DFT results

r2SCAN meta-GGA gives La₆CoRuIn₂ in Fm3̄m a spectral position of the reflectivity minimum of 410 nm and a minimum reflectance of the dip of 42 %.
r2SCAN meta-GGA gives Yb2Ni7 in R-3m a spontaneous magnetization of 0.31 T and a spin polarisation at the Fermi level of -76 %.